DFT results

Q: What does PET-OMAD-S (machine-learned potential) give for B5PBi2Sb2 (I-4m2)?
A: The bulk modulus B_0 is 98 GPa.

Task: estimate the GGA-PBEsol result for TaW7 (I4/mmm, No. 139).
Answer: bulk modulus B_0 310 GPa

Q: What does PET-OMat-S (machine-learned potential) give for SrCaAu2In8 (Pmm2, No. 25)?
A: The bulk modulus B_0 is 38 GPa.

Q: What does GGA-PBEsol give for CoCu5 (P2/m)?
A: The bulk modulus B_0 is 178 GPa.

Task: estimate the HSE result for CaCdSn (P63/mmc).
Answer: bulk modulus B_0 40 GPa

Q: What does GGA-PBEsol give for Al2SnTe (I-42d)?
A: The bulk modulus B_0 is 45 GPa.

Q: What does MACE-MPA-0 (machine-learned potential) give for Pd2Au3In2 (C2/m, No. 12)?
A: The bulk modulus B_0 is 105 GPa.

Task: estimate the MACE-MPA-0 (machine-learned potential) result for KCd2Zn2As3 (R-3m, No. 166).
Answer: bulk modulus B_0 35 GPa